Calculated properties

crystal & symmetry & system & method & remark & cell volume per atom [Å³ per atom] \\
\hline
Pb$_6$Ir$_7$Y$_4$ & Im-3m & - & PET-OMAD-S (machine-learned potential) & - & 20.1 \\
VCuO$_3$ & Im-3 & under biaxial strain of -2% in the (001) plane & SevenNet-l3i5 (machine-learned potential) & - & 9.8 \\
SnMg$_3$Si$_2$O$_8$ & C2/m & - & r2SCAN & - & 12.0 \\
MgFe$_2$MnN & P4/mmm & under biaxial strain of -1% in the (001) plane & LDA & doubtful & 10.0 \\